Computed values

At the r2SCAN meta-GGA level, CaGe₃Sr₄ (I4/mcm) shows a magnitude of e²qQ/h at the Ca site of 4.75 MHz and a highest pure quadrupole resonance frequency of calcium of 1.02 MHz.
According to r2SCAN+rVV10, Au₂PuRbSb₂ (P-3m1) has a magnitude of e²qQ/h at the Sb site of 331 MHz and a highest pure quadrupole resonance frequency of antimony of 99.3 MHz.
According to r2SCAN+rVV10, Cs₂MnSe₂ (Ibam) has a magnitude of e²qQ/h at the Mn site of 13.8 MHz, a highest pure quadrupole resonance frequency of manganese of 4.08 MHz, a main component V_zz of the EFG tensor at Se of -5.58 ×10²¹ V/m² and a η of the EFG at Se of 0.15.
At the r2SCAN+rVV10 level, CoNiSe₄ (C2/m) shows a magnitude of e²qQ/h at the Co site of 24.4 MHz and a highest pure quadrupole resonance frequency of cobalt of 5.16 MHz.
At the r2SCAN meta-GGA level, GaNi₉V₂ (P4/mmm) shows a magnitude of e²qQ/h at the Ga site of 2.05 MHz and a highest pure quadrupole resonance frequency of gallium of 1.03 MHz.
At the r2SCAN meta-GGA level, La4CoIn12 (Im-3m) shows a magnitude of e²qQ/h at the Co site of 11.0 MHz and a highest pure quadrupole resonance frequency of cobalt of 2.10 MHz.
At the r2SCAN meta-GGA level, InPd₉Ti₂ (P4/mmm) shows a magnitude of e²qQ/h at the In site of 37.9 MHz and a highest pure quadrupole resonance frequency of indium of 6.31 MHz.
At the r2SCAN meta-GGA level, AlNdO₃ perovskite (R-3c) shows a magnitude of e²qQ/h at the O site of 1.28 MHz and a highest pure quadrupole resonance frequency of oxygen of 0.366 MHz.
According to r2SCAN+rVV10, BaCl₈SnSr₂ (Pmmm) has a magnitude of e²qQ/h at the Sr site of 2.44 MHz, a highest pure quadrupole resonance frequency of strontium of 0.404 MHz, a main component V_zz of the EFG tensor at Sn of 1.38 ×10²¹ V/m² and a η of the EFG at Sn of 0.37.
According to r2SCAN meta-GGA, ClLaO₄S (P2₁/c) has a magnitude of e²qQ/h at the S site of 2.46 MHz, a highest pure quadrupole resonance frequency of sulfur of 1.40 MHz, a main component V_zz of the EFG tensor at Cl of -3.34 ×10²¹ V/m², a η of the EFG at Cl of 0.48, a magnitude of e²qQ/h at the Cl site of 6.61 MHz and a highest pure quadrupole resonance frequency of chlorine of 3.43 MHz.
At the r2SCAN meta-GGA level, Ca₂GaPd₂ (Immm) shows a magnitude of e²qQ/h at the Pd site of 176 MHz, a highest pure quadrupole resonance frequency of palladium of 48.7 MHz, a main component V_zz of the EFG tensor at Ga of 7.77 ×10²¹ V/m², a η of the EFG at Ga of 0.50, a magnitude of e²qQ/h at the Ga site of 32.1 MHz and a highest pure quadrupole resonance frequency of gallium of 16.7 MHz.
At the r2SCAN meta-GGA level, MgPd₁₄Zn (P4/mmm) shows a magnitude of e²qQ/h at the Zn site of 0.554 MHz and a highest pure quadrupole resonance frequency of zinc of 0.166 MHz.
According to r2SCAN+rVV10, Rb2ReI4Br2 (C2/m) has a magnitude of e²qQ/h at the Re site of 284 MHz, a highest pure quadrupole resonance frequency of rhenium of 83.3 MHz, a main component V_zz of the EFG tensor at Br of 32.1 ×10²¹ V/m², a η of the EFG at Br of 0.02, a magnitude of e²qQ/h at the Br site of 240 MHz and a highest pure quadrupole resonance frequency of bromine of 120 MHz.
According to r2SCAN meta-GGA, AsNaNb₂O₈ (P2₁/c) has a magnitude of e²qQ/h at the As site of 29.2 MHz and a highest pure quadrupole resonance frequency of arsenic of 14.6 MHz.
According to r2SCAN meta-GGA, Ni₂SiZn (P4/mmm) has a magnitude of e²qQ/h at the Zn site of 1.02 MHz, a highest pure quadrupole resonance frequency of zinc of 0.307 MHz, a main component V_zz of the EFG tensor at Si of -0.88 ×10²¹ V/m² and a η of the EFG at Si of 0.00.
According to r2SCAN meta-GGA, CaCo₂Ge₄La (Amm2) has a magnitude of e²qQ/h at the La site of 20.6 MHz and a highest pure quadrupole resonance frequency of lanthanum of 4.16 MHz.
According to r2SCAN+U, MoNaO₆Sr₃ (C2/c) has a magnitude of e²qQ/h at the Mo site of 5.25 MHz and a highest pure quadrupole resonance frequency of molybdenum of 1.54 MHz.
At the r2SCAN meta-GGA level, CuPd₁₄Ti (P4/mmm) shows a magnitude of e²qQ/h at the Cu site of 5.29 MHz and a highest pure quadrupole resonance frequency of copper of 2.65 MHz.
According to r2SCAN+U, ClKMoO₅P (P4/nmm) has a magnitude of e²qQ/h at the Mo site of 4.55 MHz, a highest pure quadrupole resonance frequency of molybdenum of 1.37 MHz, a main component V_zz of the EFG tensor at P of 0.81 ×10²¹ V/m², a η of the EFG at P of 0.01, a main component V_zz of the EFG tensor at Cl of 3.48 ×10²¹ V/m² and a η of the EFG at Cl of 0.00.
According to r2SCAN+rVV10, CsGdPo₂ (R-3m) has a magnitude of e²qQ/h at the Gd site of 18.3 MHz, a highest pure quadrupole resonance frequency of gadolinium of 9.19 MHz, a main component V_zz of the EFG tensor at Po of -0.79 ×10²¹ V/m² and a η of the EFG at Po of 0.11.
At the r2SCAN meta-GGA level, MnSc2S4 (C2/m) shows a magnitude of e²qQ/h at the Sc site of 1.86 MHz and a highest pure quadrupole resonance frequency of scandium of 0.398 MHz.
According to r2SCAN meta-GGA, Cu₄In₂MgMn (P4/mmm) has a magnitude of e²qQ/h at the Mn site of 3.08 MHz, a highest pure quadrupole resonance frequency of manganese of 0.923 MHz, a main component V_zz of the EFG tensor at Cu of 0.66 ×10²¹ V/m², a η of the EFG at Cu of 0.65, a magnitude of e²qQ/h at the Cu site of 3.53 MHz and a highest pure quadrupole resonance frequency of copper of 1.88 MHz.
At the r2SCAN meta-GGA level, O₆V₂Zn (Pbcn) shows a magnitude of e²qQ/h at the V site of 5.57 MHz and a highest pure quadrupole resonance frequency of vanadium of 1.18 MHz.
According to r2SCAN+rVV10, BaMgSbF (P4/nmm) has a magnitude of e²qQ/h at the Mg site of 0.261 MHz, a highest pure quadrupole resonance frequency of magnesium of 0.078 MHz, a main component V_zz of the EFG tensor at Sb of 0.58 ×10²¹ V/m², a η of the EFG at Sb of 0.00, a magnitude of e²qQ/h at the Sb site of 7.58 MHz and a highest pure quadrupole resonance frequency of antimony of 2.27 MHz.